Computed values

FeCoP6 (#12) / r2SCAN meta-GGA / formation energy per atom: -0.40 eV atom⁻¹
BaBiPuO6 (#163) / r2SCAN meta-GGA / m_e*: 19.00 mₑ
Ti3SiC (Pnma) / r2SCAN meta-GGA / R at λ = 450 nm: 45 % / R at λ = 550 nm: 46 % / R at λ = 633 nm: 46 % / R at λ = 650 nm: 47 %
Bi2SbSe4 (C2/m) / r2SCAN+rVV10 / bare conduction-electron plasma energy E_p: 2.66 eV / lowest bare plasma energy over all polarisations: 1.41 eV / lowest plasmon energy: 16.55 eV / total solar absorptance of an opaque surface: 52 % / luminous transmittance T_lum for a 10 nm thin film: 21 % / energy width ΔE of the hyperbolic window: 0.09 eV
Na2Cr2PaS6 (C2/m) / r2SCAN meta-GGA / average volume per atom: 21.4 Å^3/atom
K4EuP2S8 (#72) / r2SCAN+rVV10 / electron DOS mass m_de: 6.0 mₑ / effective density of states in the conduction band at 300 K: 3.7e+20 cm^-3 / gap to the next-higher conduction band in the same spin channel: 0.00 eV / energy separation to the opposite-spin conduction band minimum: 0.02 eV / hole DOS mass m_dh: 18 mₑ / hole effective density of states (Nv) at 300 K: 1.9e+21 cm^-3
La3Mg7Ge4 (C2/m) / r2SCAN meta-GGA / d_NN(Mg–Ge): 2.71 Å / d_NN(La–Ge): 3.25 Å
ordered Ba0.5Sr0.5Mg (#225) / r2SCAN meta-GGA (remark: metallic, and in good metals electrons carry most of the heat) / B/G ratio: 1.60 / v_l: 3.44 km s⁻¹ / transverse acoustic velocity: 2.01 km s⁻¹ / average acoustic velocity: 2.23 km s⁻¹ / Debye temperature T_D: 195 K / κ_L,min: 0.36 W/m·K
HfTaN (#156) / r2SCAN meta-GGA / R at λ = 450 nm: 47 % / R at λ = 550 nm: 50 % / R at λ = 633 nm: 52 % / R at λ = 650 nm: 52 %
Tl3U3HfS8 (#166) / r2SCAN+rVV10 / magnitude of the U spin magnetic moment with spin-orbit coupling: 2.27 μ_B
Cs2NaTi3F12 (#166) / r2SCAN+U / formation energy per atom: -3.54 eV atom⁻¹
LaGa4 (Imma) / r2SCAN meta-GGA / shortest Ga–Ga bond length: 2.62 Å / d_NN(La–Ga): 3.13 Å
Sc3ZnN (#221) / r2SCAN meta-GGA / zz component of the Sc electric-field-gradient tensor in its principal axis system: -6.81 ×10²¹ V/m² / EFG asymmetry parameter η at the Sc site: 0.00 / absolute value of the nuclear quadrupole coupling constant of scandium: 36.2 MHz / highest NQR transition frequency for Sc: 7.76 MHz / zz component of the Zn electric-field-gradient tensor in its principal axis system: 0.00 ×10²¹ V/m² / zz component of the N electric-field-gradient tensor in its principal axis system: 0.00 ×10²¹ V/m²
C24H31BN9Tl (#160) / r2SCAN+rVV10 / electron DOS mass m_de: 9.9 mₑ / effective density of states in the conduction band at 300 K: 7.9e+20 cm^-3 / spacing of the two lowest CBs: 0.00 eV / hole eff. mass: 1.5 mₑ / hole DOS mass m_dh: 1.6 mₑ / hole effective density of states (Nv) at 300 K: 4.9e+19 cm^-3
Mg3Pt5 (#65) / r2SCAN meta-GGA / real dielectric function ε_1(633 nm): -5.7 / imaginary dielectric function ε_2(633 nm): 20
SrMg2InGa (#107) / r2SCAN meta-GGA / R at λ = 450 nm: 41 % / R at λ = 550 nm: 63 % / R at λ = 633 nm: 68 % / R at λ = 650 nm: 67 %